r2SCAN+rVV10 predicts that a bilayer of boron phosphide on WSSe (S-W-Se from the bottom) with its upper layer shifted 7/12 of the cell's long diagonal from AbA Ab stacking (sites lettered from the bottom, anions in capitals, strained to a common lattice, AbA Bc is at 1/3) (remark: not checked against measurements) has a stacking energy relative to AbA Bc of 36.95 meV per unit cell, an interlayer spacing d (between the facing atomic planes) of 3.730 angstrom and an out-of-plane potential difference (top minus bottom, in vacuum) of 801.8 mV.